First-principles data

Q: What does r²SCAN+rVV10 give for the etch step (*Si)(*SiH)SiBr2 + Br(g) → Si-Br-Si, with the radical bridging the two atoms whose bond has parted (Br• breaking the Si-Si chain bond; once the site has reacted with 1 HBr) on H-terminated Si(110) with one H per top-layer Si atom (1.25 nm² cell) (remark: other bonds change too; without the halogen atom's spin-orbit coupling)?
A: The zero-point energy correction to the reaction energy, from separated reactants to product is 0.00 eV.

Task: estimate the r²SCAN+rVV10 result for the reaction O-H* + O-Cu(dmap)* → (O)2Cu* + Hdmap (later ligand exchange; following O-H* + Cu(dmap)2 → O-Cu(dmap)* + Hdmap; the grafted Cu is bonded to one O of the surface; dmap = 1-dimethylamino-2-propoxo) on amorphous SiO2 surface bearing 4.1 OH groups per nm² (1.45 nm² cell) (remark: may be largely strain; one patch of a glass that a learned potential made).
Answer: ZPE correction to the reaction energy, with separated products as the final state -0.03 eV

Q: What does r²SCAN+rVV10 give for the etch step (*Ge)3Ge• + BCl3(g) → (*Ge)3GeCl + BCl2(g) (the dangling bond taking Cl from BCl3) on Ge(111) surface with each topmost Ge atom bonded to one H atom (1.25 nm² cell)?
A: The zero-point correction ΔE_ZPE to the energy of reaction from isolated reactants to isolated products is -0.05 eV.

Task: estimate the r²SCAN+rVV10 result for the etch step (*N)3SiF + HF(g) + HF(g) → (*N)2SiF2 + *NH + HF(g) (HF breaking the Si-N back bond, with a second HF as the proton's relay) on a-Si3N4 surface model with 4.3 NH2 sites and 4.3 NH sites per nm² (at the Si that starts bonded to F at 1.60, N at 1.73, N at 1.76 and N at 1.78 Å, whose 1.78 Å bond breaks, 1.16 nm² cell) (remark: its edge-sharing tetrahedra may be unusually reactive; one patch of a glass that a learned potential made; one site of one small amorphous model; the surface is metastable, as it has a lower form).
Answer: zero-point correction ΔE_ZPE to the energy of reaction from isolated reactants to isolated products 0.13 eV

Q: What does r²SCAN+rVV10 give for the reaction Zn-O + HCl → Zn-Cl + H-O of one molecule with one Zn-O bond in a-InGaZnO4 (at one 2.01 Å bond picked as typical, with the attacked Zn bonded to 4 O, and the leaving O to 2 Zn and 2 In at angles of 107°, 118° and 127° to the bond) (remark: a learned potential made the glass; other bonds change too; the molecule falls apart with no barrier; includes a lasting rearrangement of the glass)?
A: The change in zero-point energy on reaction (from the free molecule and the empty glass) is 0.18 eV.

Q: What does r²SCAN+rVV10 give for the etch step (*Si)SiCl3 → *SiCl + SiCl2(g) (SiCl2 leaving; once the site has reacted with 2 HCl) on Cl/Si0.5Ge0.5(100)-(2×1) at a coverage of one Cl on each dimer atom (at the Si that starts bonded to Cl at 2.04, Cl at 2.04, Cl at 2.04 and Si at 2.38 Å, whose 2.04 Å bond breaks, whose 2.38 Å bond breaks, 1.22 nm² cell) (remark: includes the strain of a crowded layer; may include the relief of strain in an etched pit; one random arrangement of the alloy)?
A: The ZPE correction to the reaction energy, separated products is -0.06 eV.